DFT results

- tetragonal (P4mm) PbZr0.5Ti0.5O3(001) sandwiched between SrO-terminated SrMoO3(001) electrodes under short-circuit conditions, 17 cation planes thick, ending in (Zr,Ti)O2, ordered alloy, cubic perovskite SrMoO3 strained to fit the film, abrupt single-domain model, at the interface that the polarization points toward: r²SCAN+rVV10 (remark: not checked against measurements) surface density of contacts between the film's Ti and the electrode's O 3.1 per nm², d_min(Ti_film–O_electrode) 1.84 Å, average length of interfacial contacts between Ti atoms of the film and O atoms of the electrode 1.84 Å, surface density of contacts between the film's Zr and the electrode's O 3.1 per nm², d_min(Zr_film–O_electrode) 1.99 Å, average length of interfacial contacts between Zr atoms of the film and O atoms of the electrode 1.99 Å
- tetragonal (P4mm) BaTiO3(001) sandwiched between SrO-terminated SrRuO3(001) electrodes under short-circuit conditions, 25 cation planes thick, ending in TiO2, cubic perovskite SrRuO3 strained to fit the film, abrupt single-domain model, at the interface that the polarization points toward: r²SCAN+rVV10 (remark: not checked against measurements) surface density of contacts between the film's Ti and the electrode's O 6.4 per nm², d_min(Ti_film–O_electrode) 1.83 Å, average length of interfacial contacts between Ti atoms of the film and O atoms of the electrode 1.83 Å, surface density of contacts between the film's O and the electrode's Sr 25.4 per nm², d_min(O_film–Sr_electrode) 2.81 Å, average length of interfacial contacts between O atoms of the film and Sr atoms of the electrode 2.81 Å